r2SCAN ΔSCF on r2SCAN+rVV10 geometries gives a surface Hf atom (bonded to 5 O and F, and to C of the adsorbate; 3.3 Å below the adsorbate-free surface's top heavy atom) beside intact adsorbed GaMe3 on F-terminated amorphous HfO2 (6.7 F nm⁻²) (surface coverage 0.84 nm⁻²) (remark: its lab check passed, but had no case like this; one small patch, and a learned potential made the glass; the surface is metastable, as it has a lower form; less sure for a transition metal in a compound) a core-level Hf 4f7/2 binding-energy shift (relative to the substrate's own line) of 0.78 eV, an initial-state part of the Hf 4f7/2 shift (relative to the substrate's own line) of 0.80 eV and a final-state (screening) part of the Hf 4f7/2 shift (relative to the substrate's own line) of -0.02 eV.